Calculated properties

HISS predicts that H interstitial in amorphous In-Ga-O (In:Ga = 1:5) (180-atom supercell, sample 1, EF at the CBM, referenced to ½H2) (remark: a learned potential made the glass; the activation energy is too high, to judge by measurements) has a sum of the lowest formation energy and the long-range migration barrier, charge +1 of 1.32 eV.
DFT-HSE06 gives a Cr interstitial defect (Cr_i) in monoclinic zirconium oxide (remark: a lower state may be missing; less sure for a partly filled d or f shell; the host's gap may be too narrow; this method missed its lab check) a transition level ε(4+/3+) measured from the VBM of 0.80 eV, a transition level ε(4+/3+) measured down from the CBM of 4.47 eV, a transition level ε(3+/2+) measured from the VBM of 2.24 eV, a transition level ε(3+/2+) measured down from the CBM of 3.02 eV, a transition level ε(2+/+) measured from the VBM of 3.79 eV and a transition level ε(2+/+) measured down from the CBM of 1.48 eV.
HSE06-D3(BJ)//r2SCAN+rVV10 gives dichlorobis(cyclopentadienyl)hafnium adsorbed on a full inhibitor layer of acetic acid (bound by AcOH + OH* → C2H3O2* + H2O; 3.4 per nm²), less one molecule per cell, on amorphous SiO2 film surface with an areal OH density of 4.1/nm² (lateral cell area: 1.45 nm²) (remark: not checked against measurements; one patch of a glass that a learned potential made; the slab has a lower form) an E_ads of the molecule (negative = bound) of -1.09 eV.
r2SCAN+rVV10 predicts that the reaction Si3H8(g) + H* → Si2H5* + SiH4(g) (exchange with a surface group; the molecule's Si atom gives one of its own H atoms to the leaving group, and takes the surface's) at a surface Ge atom next to Ge on H-terminated Si(001)-(2×1) (2.36 nm² slab cell) has a transition-state interatomic distance of the Si–Ge bond made in the reaction of 3.45 angstrom, a TS bond distance Si-H, shorter of the two bonds formed in the reaction of 1.62 angstrom, a TS bond distance Si-H, longer of the two bonds formed in the reaction of 2.09 angstrom, a R(Si-Si) in the transition-state geometry, bond broken of 2.84 angstrom, a transition-state interatomic distance of the Si–H bond broken in the reaction of 1.67 angstrom and a transition-state interatomic distance of the Ge–H bond broken in the reaction of 1.58 angstrom.